r²SCAN+rVV10 run on O/H-Ge(110) (one H atop every surface Ge, 17.7 O per nm²), 1.36 nm² surface cell (remark: a rebuilt layer, which a real surface needn't reach; from a provisional projection) finished: mean ICOHP of the intact back bonds to Ge before the modification (surface Ge bonded to 4 O of the added atoms) = -5.32 eV, mean ICOHP of the intact back bonds to Ge after the modification (surface Ge bonded to 4 O of the added atoms) = -5.49 eV